Calculated properties

When La4NiPt3Si4 (C2) is calculated with GGA-PBEsol, the longitudinal wave velocity of the polycrystalline aggregate is 4.351 km/s, the transverse acoustic velocity v_T in polycrystalline form is 2.072 km/s and the Θ_D (elastic) is 251.1 K.
We ran GGA-PBEsol on ZrPdSn (F-43m) and found that its formation energy is -0.84 eV atom⁻¹.
When ordered Cd0.5Zn0.5Se0.75Te0.25 (Cm) is calculated with Stillinger-Weber (force field) (remark: without LO-TO splitting), the highest-frequency Γ mode without LO–TO splitting is 307 1/cm.
We ran r²SCAN on Tl3InP2Sb2 (C2) (remark: without LO-TO splitting) and found that its highest-frequency Γ mode without LO–TO splitting is 296 1/cm.
When Ba4O3F (Pm-3m) is calculated with DFT-LDA, the DOS near E_F (about ±0.2 eV) is 0.210 states/eV per atom, the Voigt–Reuss–Hill shear modulus is 42.48 GPa, the Hill Young's modulus E_H is 110.0 GPa, the elastic stiffness coefficient c11 is 180.4 GPa, the elastic stiffness coefficient c12 is 43.26 GPa and the elastic stiffness coefficient c44 is 30.52 GPa.
When LiNbO3-type ZnSnO3 (uniaxial strain ε = +0.75% along [0001]) is calculated with GGA-PBEsol (remark: doubtful), the static dielectric constant κ is 16.7.
We ran HSE12s on TaTiGe (I4/mmm) (remark: without LO-TO splitting) and found that its highest-frequency Γ mode without LO–TO splitting is 416 1/cm.
We ran GGA-PBEsol on BaTiN2 (P4/nmm) and found that its Voigt–Reuss–Hill shear modulus is 48.31 GPa, its Hill Young's modulus E_H is 127.0 GPa, its elastic stiffness coefficient c11 is 195.1 GPa, its elastic stiffness coefficient c12 is 142.5 GPa and its elastic stiffness coefficient c13 is 65.43 GPa.